When AgMnTeO6 (space group C2) is calculated with PBE, the largest atomic magnetic moment is 2.16 μB, the magnetic polarization J is 0.21 T, the absolute value of the spin polarization at EF is 66 % and the ferromagnetic stabilization energy relative to the lowest competing magnetic order is 23.8 meV per magnetic atom. We ran PBE on Cs4Ag3F8 (space group I4/mmm) and found that its formation energy from the elements is -1.95 eV per atom. When ordered Sn0.2Ge0.8Te (space group R3m) is calculated with PBEsol, fully quasi-harmonic, the PBEsol orientation-averaged coefficient of linear thermal expansion α at 300 K in the full quasiharmonic approximation is 12.3 ×10⁻⁶ K⁻¹. We ran r2SCAN on MgMnVTe3 (space group Amm2) and found that its V/N is 24.7 Å³ per atom.